m-HfO<sub>2</sub>, zirconium-copper pair (Zr<sub>Hf</sub>–Cu<sub>i</sub>), charge +2, spin 1/2, about C1 symmetry, nucleus: Hf with 7 O at 2.04 to 2.23 Å and 1 Cu at 2.55 Å, 2.55 Å from the atom with the most spin, the lower in isotropic coupling's size of 2 such by DD-PBE0 on HSE06 geometries → net spin on the atom (in its Voronoi cell) -0.005 electrons